Calculated properties

Compound & Symmetry & Functional & Result \\
\hline
Ga6 In2 Mg1 & P6/mmm & r2SCAN meta-GGA & atomic volume 20.5 Å³/atom \\
Ac2 Mn1 Ni1 O6 & C2/m & r2SCAN+U & calculated energy band gap 1.52 eV \\
Ba1 Cu1 O8 S2 & P-1 & r2SCAN+U & magnetic moment per atom 0.00 μB per atom \\
Al2 Ga1 N3 & Cm & r2SCAN meta-GGA & incompressibility 207 GPa \\
O3 Ti1 Y1 & Cc & r2SCAN+U shifted to the HSE06 gap & n(589 nm) nearly ⊥ ab 2.25; index of refraction at 589 nm along a principal axis tilted 5° from a 2.66; index of refraction along b at a wavelength of 589 nm 2.83 \\
Mo1 Ru3 & Pmmn & r2SCAN meta-GGA & average Bader charge of Mo 0.81 e; average Bader charge of Ru -0.27 e \\
C11H13N2O5PZn & P21 & r2SCAN+rVV10 & atomic volume 9.6 Å³/atom \\
F1 K2 Nb1 O3 & I4mm & r2SCAN meta-GGA & formation energy relative to the convex hull 0.0 meV per atom; cohesive energy Ec 5.33 eV atom⁻¹; calculated density 3.68 g/cc \\